Calculated properties

Crystal	System	Method	Remark	Infrared intensity (per cell, field normal to the surface) [km/mol]
hydroxylated α-cristobalite SiO2(101) (single silanols, 4.9 OH/nm²)	band of the bend of CH bonded to two C and Ru (mixed with the C-C stretch of CH bonded to two C and Ru; the highest in wavenumber of 5 such; 2 modes per cell) at the reacting site before the step O-Ru(C5H5)* + HCOOH → O-Ru(O2CH)* + CpH (earlier: RuCp2 binds at O-H and loses Cp as CpH), 1.6 nm² cell	PBEsol	not checked against measurements	0.7